compound; space group; case; functional; remark; result
Ni2Si; Pnma; -; RPBE + defect scattering theory; not checked against measurements; "off-stoichiometry residual resistivity coefficient per at.% Ni excess, for Ni atoms occupying Si sites at low defect concentration 18.8 μΩ cm; ρ0 per at.% excess Si (dilute limit, Ni vacancy, Wyckoff position 4c, nearest neighbour Si at 2.29 Å) 29.6 μΩ cm"
gaseous SiOCl⁺; -; singlet, cation of: chlorooxosilicon; ωB97X-D3(BJ); -; "distance between the silicon and oxygen atoms 1.487 Å; distance between the silicon and chlorine atoms 1.916 Å; ∠Cl–Si–O 180 °"
the gas-phase dissociative ionization e⁻ + Ta(tBu)Cl4 → TaCl4⁺ + tBu + 2 e⁻; -; -; r²SCAN-D4//ωB97X-D3(BJ); not checked against measurements; thermodynamic threshold (T = 0 K) 8.75 eV
initially bare NiAl(110), after adsorbing 8.7 I per nm²; -; 0.92 nm² cell; r²SCAN+rVV10; "a rebuilt layer, which a real surface needn't reach; from a provisional projection"; "mean ICOHP of the intact Al–Ni back bonds before modification, for surface Al bonded to 1 I of the added atoms -1.42 eV; final-state average ICOHP of the unbroken back bonds to Ni of surface Al atoms having 1 added I neighbors -1.41 eV"
amorphous Si3N4, surface groups: 4.3 NH2/nm² + 4.3 NH/nm²; -; reaction N-H* + SiHCl3 → N-SiHCl2* + HCl, in-plane cell area 1.16 nm², pressure of the gas 10 Pa; transition-state theory on rev-vdW-DF2//r²SCAN+rVV10; "this method missed its lab check on sticking probabilities; includes a surface proton's move; its edge-sharing tetrahedra may be unusually reactive; one patch of a glass that a learned potential made; the adsorbed by-product has given its proton to another atom; the slab has a lower form"; "log₁₀ of the net reaction rate per surface site (s⁻¹) at 150 °C, side reactions ignored 2.7; log₁₀ of the net reaction rate per surface site (s⁻¹) at 250 °C, side reactions ignored 2.0; log₁₀ of the net reaction rate per surface site (s⁻¹) at 350 °C, side reactions ignored 1.5; log₁₀ of the net reaction rate per surface site (s⁻¹) at 450 °C, side reactions ignored 1.1"
gas-phase dissociative ionization e⁻ + GaMe(SMe) → Ga(SMe)⁺ + CH3 + 2 e⁻; -; -; PBE0-D3(BJ)//ωB97X-D3(BJ); not checked against measurements; thermodynamic threshold (T = 0 K) 9.43 eV
CH2C* → CHC* + H* on Ru/Si-terminated RuSi(110) with the CsCl structure; -; -; RPBE//rev-vdW-DF2; not checked against measurements; reaction energy E_rxn, non-interacting separate adsorbates 0.91 eV
the second intermediate in the aqueous cleavage of the Sb-O bond of Sb(OH)2-OSb(OH)2 (a cluster model of the native oxide of a III-V compound of Sb) by F⁻; -; "3 further explicit waters, etchant at 1 mol/L, associative path; at this point: adduct"; B3LYP-D4/C-PCM; -; "distance between the central Sb and the leaving O 2.416 Å; length of the new Sb-F bond 2.066 Å; ∠(new bond, bond to LG) 166 °"
an isolated pair of neutral Nb and Cs atoms; -; lowest electronic state found, relative to the separate atoms; scalar-relativistic LDA; not checked against measurements; "V(r = 2.4 Å) -0.535 eV; V(r = 2.6 Å) -1.156 eV; V(r = 2.8 Å) -1.372 eV"
amorphous In-Ga oxide (In:Ga = 1:1); -; nearest metal to an H on metal at an O vacancy holding two H (charge +2); r²SCAN ΔSCF; "not checked against measurements; a learned potential made the glass; some sites aren't minima in HSE06"; 1σ spread of the Ga 2p core-level binding-energy shift over 4 sites where that atom is Ga 0.30 eV
V_O with 2 added H near the a-HfO2/a-InGaZn4O7 interface; -; in the amorphous HfO2, 1.8 Å away from interface 1; HISS; "one site in one model; one charge is only metastable; the passivant doesn't stay bonded at the defect; the same calculation in HSE06 missed its lab check"; E(+4/+2) − EV, with EV of amorphous InGaZn4O7 3.70 eV
oxygen vacancy in amorphous In–Ga–O (In:Ga = 2:1); -; sample average; r²SCAN + transition-state theory; "a learned potential made the glass; not checked against measurements"; Ea from an Arrhenius fit of the defect diffusivity over 100–400 °C, charge state +2 1.24 eV
the reaction NH3* + Cl* → NH2* + HCl* on Mo(110) precovered with 8.9 Cl per nm²; -; 1.12 nm² cell; r²SCAN+rVV10//rev-vdW-DF2; "the same calculation in rev-vdW-DF2 missed its lab check on clean surfaces' barriers; the layer rearranges into a higher form than its reference, and a lower one may exist; the barrier may be too high, as the path starts above the reactants' lowest state"; ETS − EIS, with the reactants adsorbed separately as the initial state 1.16 eV
HfO2; Pca21; O monovacancy, 4-coordinate O site, mean O–Hf bond length 2.18 Å, spin-only moments 0 μB (charge 0) and 1 μB (charge -1); HISS; such values missed their lab check; "vertical photoluminescence energy for electron capture at charge 0 0.06 eV; optical ionization energy (vertical) for electron detrapping from charge -1 1.84 eV; vertical emission energy for recombination of a valence band hole with the defect in charge state -1 5.13 eV; vertical photoionization energy for hole emission from charge state 0 6.91 eV"
Si2CN4; Aea2; Na interstitial defect; DD-RSH-CAM; "a lower state may be missing; the carriers may be the host's own; this method missed its lab check on levels"; "ZPL (h⁺ capture at q = 0) 5.07 eV; dFC (hole capture, initial charge state 0) 2.37 eV; average phonon energy ⟨ħω⟩ for hole trapping at a defect of charge 0 112 meV; classical NMP hole-capture barrier (initial charge state 0) 0.77 eV; PL peak position for radiative hole capture by the 0 charge state 2.70 eV; 300 K emission peak width (FWHM) for capture of a VBM hole by the 0 charge state 1.23 eV"
ligand redistribution WOCl4(g) + BH3(g) → WH(O)Cl3(g) + BH2Cl(g); -; -; r²SCAN-D4//ωB97X-D3(BJ); not checked against measurements; 298 K reaction enthalpy -15.9 kJ mol⁻¹
titanium-doped HfO2 in the polar Pca2_1 phase, Ti on 3.12% of cation sites; -; σ = 0, Hf31TiO64 SQS (one configuration), monodomain, direction 1 = longest axis, direction 3 = +P defined from the fluorite structure; GGA-PBEsol; not checked against measurements; "piezoelectric tensor element e33 -1.40 C/m²; piezoelectric tensor element e31 -1.80 C/m²; piezoelectric tensor element e32 -1.54 C/m²; piezoelectric tensor element e15 -0.30 C/m²; piezoelectric tensor element e24 0.70 C/m²"
vacuum-separated ZrO2 (010) slab containing 6 cation planes and constructed from the nonpolar orthorhombic structure (space group Pbcn); -; Miller indices referred to a 5.0 × 5.6 × 5.2 Å cell, clean surface; r²SCAN+rVV10; "not checked against measurements; the Pbcn crystal isn't quite a minimum; the film left that phase as it relaxed, and what it became depends on the search; the k-mesh can miss a band edge"; "energy from the valence band maximum to the vacuum level (average of both surfaces) 7.55 eV; mean of the top- and bottom-surface EAs 3.67 eV; calculated energy gap (counting any surface states) 3.88 eV"
amorphous InGaZnO4; -; "O atom (bonded to 2 In and 2 Zn; to 2 In and 1 Zn without the defect; 2.40 Å from the defect) at interstitial H (charge -1; as H on metal; nearest metals Zn at 1.7 Å, Zn at 1.8 Å, In at 2.2 Å, Zn at 2.5 Å and In at 3.2 Å)"; r²SCAN; "not checked against measurements; a learned potential made the glass; usually not the lowest form at this charge; without the cell's charged background, about 0.2 eV higher per unit of positive charge; with the core hole its sign may differ"; "initial-state chemical shift of the O 1s binding energy from its mean in the defect-free film 0.03 eV; change in the atom's initial-state O 1s binding energy on introducing the defect -0.34 eV"
rutile-phase TiO2; -; (111) film strained 25% of the way to the lattice of RuO2, space group Imma, the ideal rutile cell's axes a ≤ b, single domain at 0 K and fixed strain; GGA-PBEsol; "the same calculation in r2SCAN+rVV10 missed its lab check; undoped rutile TiO2 comes out much too soft"; "average static dielectric constant 362; out-of-plane static dielectric constant 447; static dielectric constant ε0 in the a direction 221; static κ along the b axis 221; static dielectric constant along c 640"
RuAl; Pm-3m; sheared along [001] on the (110) plane with hydrostatic pressure held at 8 GPa, remaining stresses relaxed, stress and strain referenced to the hydrostatically compressed crystal; r²SCAN; run without spin, though a magnetic state lies lower at the highest stress; "ρv² of the slowest elastic wave under 14% shear strain 65.1 GPa; ρv² of the slowest elastic wave under 17.5% shear strain 45.7 GPa"
a single Ru adatom at a B step (with a triangular microfacet), with Ge in every third site of its edge, of Ru(0001); -; -; RPBE; "the adatom is metastable, as it's lower once it enters or rearranges the surface; functionals disagree on its spin; the added element's arrangement is assumed"; adatom energy at the step bottom relative to the terrace -0.336 eV
Cu; Fm-3m; silver as a solute on the (100) face, Ag atom adsorbed at the step, Ag–Ag spacing 7.6 Å along it, steps running along [011] between 11.4 Å terraces on non-reconstructed vicinal (9 -1 1); GGA-PBEsol; converged only to about 0.04 eV; work function minus that of the bare surface -0.16 eV
a-In–Ga–Zn–O with cation ratio In:Ga:Zn = 5:1:6; -; "O atom (bonded to 1 In and 3 Zn; 2.83 Å from the defect) at an O vacancy holding one H (charge -1; as H on metal; the missing O was bonded to 2 In and 2 Zn; nearest metals In at 1.6 Å, In at 1.9 Å, In at 2.5 Å, Zn at 2.5 Å and Zn at 2.8 Å)"; HSE06 on r²SCAN geometries; "such values missed their lab check; a learned potential made the glass; it may ionize in a larger cell; metals trap two of the electrons, and in HSE06 such forms are almost never as stable as charge +1; includes a lasting rearrangement of the glass"; electric quadrupole coupling constant C_Q of the O-17 nucleus 1.60 MHz
gaseous Mo(SiClF2)Cl3; -; -; ωB97M-V//ωB97X-D3(BJ); -; 2S + 1 of the lowest-energy spin state 3
a-In–Ga–Zn–O with cation ratio In:Ga:Zn = 2:1:3; -; "O atom (bonded to 1 In and 3 Zn; 3.32 Å from the defect) at interstitial H (charge -1; as H on metal; nearest metals Zn at 1.6 Å, Zn at 1.9 Å, Zn at 2.1 Å, Zn at 2.3 Å and Zn at 3.0 Å)"; LAK on r²SCAN geometries; "such values missed their lab check; a learned potential made the glass; usually not the lowest form at this charge"; electric quadrupole coupling constant C_Q of the O-17 nucleus 3.50 MHz
gas-phase reaction Zr(OtBu)4 + HF → ZrF(OtBu)3 + tBuOH; -; -; transition-state theory on r²SCAN-D4//PBE0-D3(BJ); "not checked against measurements; the saddle lies below the separated products; the reactants first form a complex; the barrier from the reactants' complex may be much higher"; "base-10 logarithm of the per-molecule reaction rate in s⁻¹ at 200 °C and p(co-reactant) = 100 Pa 6.8; base-10 logarithm of the per-molecule reaction rate in s⁻¹ at 300 °C and p(co-reactant) = 100 Pa 5.7; base-10 logarithm of the per-molecule reaction rate in s⁻¹ at 400 °C and p(co-reactant) = 100 Pa 4.9"
amorphous TiO2 with 4.1×10¹⁴ OH/cm²; -; "reaction MoCl5 → MoCl4* + Cl* at a full inhibitor layer of aniline (bound by aniline + OH* → C6H6N* + H2O; 2.7 per nm²), slab cell with a surface area of 1.46 nm²"; r²SCAN+rVV10; "not checked against measurements; its electronic state is in doubt; one patch of a glass that a learned potential made"; reaction barrier from the adsorbed state 0.55 eV
zinc-blende InAs; F-43m; Mg on In's site, with the pure elements as reservoirs; HSE; not checked against measurements; "defect formation energy at mid-gap 0.12 eV; thermodynamically stable charge state at EF = E_VBM + Eg/2 -1 e; defect formation energy at the valence band maximum (q = -1) 0.34 eV"
RhAl film grown by thermal ALD from sequential Rh(CH2CHCH2)(CO)2 and Al(C2H5)3 exposures, in that order, on Al/Rh-terminated RhAl(110); -; doses: 10 Pa for 2 s then 100 Pa for 10 s, with 5 s purges; a mean-field microkinetic model on rev-vdW-DF2 (worse than guessing on published processes); "this model missed its lab check; the model has no sink for the precursor's carbon, so any that stays limits growth; no growth of RhAl, with solid C favoured; that may be false, as this functional puts deposition too far uphill"; "net Al atom uptake per ALD cycle at 200 °C 0.00 atoms/nm²; net Rh atom uptake per ALD cycle at 200 °C 0.00 atoms/nm²; net Al atom uptake per ALD cycle at 300 °C 0.00 atoms/nm²; net Rh atom uptake per ALD cycle at 300 °C 0.00 atoms/nm²"
Cu2O(100) with a bridging OH density of 5.6 nm⁻², as a model of the native oxide on Cu; -; reaction O-H* + Ru(EtCp)(NC4H4) → O-Ru(NC4H4)* + EtCpH (Ru(EtCp)(NC4H4) = (ethylcyclopentadienyl)(pyrrolyl)ruthenium), slab cell with a surface area of 1.43 nm²; HSE06-D3(BJ)//r²SCAN+rVV10; not checked against measurements; "energy of the adsorbed products relative to the separated reactants 0.77 eV; overall energy change of reaction from isolated reactants to isolated products 1.48 eV; reaction energy for desorption of the gaseous product 0.70 eV"
gas-phase dissociative electron attachment e⁻ + AlCl2(OEt) → AlCl2⁻ + OEt; -; -; B2GP-PLYP-D3(BJ)//ωB97X-D3(BJ); "not checked against measurements; a structure keeps a stray imaginary mode"; thermodynamic threshold (T = 0 K) 2.61 eV